DFT results

Ba3In8Al3 (space group C2/m) was studied in r2SCAN meta-GGA, where its absorption of a small sphere in water (400 to 700 nm) equals 13 μm²/μm³ and its absorption of a small sphere in water (700 to 1350 nm) equals 4.4 μm²/μm³.